At the optB88-vdW level, a neutral La vacancy in orthorhombic LaN4Sc3 [Cmmm] (32-site supercell) shows a calculated widest DOS gap near the Fermi level E_F of 0.507 eV and a calculated E_gap (HOMO-LUMO) of 0.000 eV. At the DFT (PBE) level, Si substituting for Ga (site 1 of 2) in InGa2Al3N6 [P3m1] (16.7% Si) shows a calculated widest DOS gap near the Fermi level E_F of 0.570 eV and a calculated E_gap (HOMO-LUMO) of 0.000 eV.